Calculated properties

PET-OMat-S (machine-learned potential) run on RbNaLiAs [R3m] finished: lowest zone-center optical phonon frequency (negative if imaginary) = 55.18 cm⁻¹
PBEsol run on BaIn2Ga2 [I4/mmm], pressurized to 4 GPa (remark: without LO-TO splitting) finished: highest optical phonon frequency at Γ = 242 cm⁻¹
PBEsol run on La4Lu2O9 [P3m1] finished: B_0 = 132 GPa
PBEsol run on RhPt3Zn4 [P4/mmm], +1.5% [100]/[001] shear strain (remark: without LO-TO splitting) finished: highest optical phonon frequency at Γ = 238 cm⁻¹
RPA@r²SCAN run on TaNi [P4/nmm] finished: formation energy = -0.2 eV atom⁻¹
r²SCAN-L run on SrGeP2 [I-42d] finished: electron band mass = 0.42 m0
PBEsol run on Cu2GaBTe4 [I-4], uniaxially strained by +0.5% along [100] finished: V/N = 24 Å³ per atom
r2SCAN run on CoPd3 [P4/mmm], biaxial ε_∥ = -1%, (001) plane (remark: without LO-TO splitting) finished: highest optical phonon frequency at Γ = 244 cm⁻¹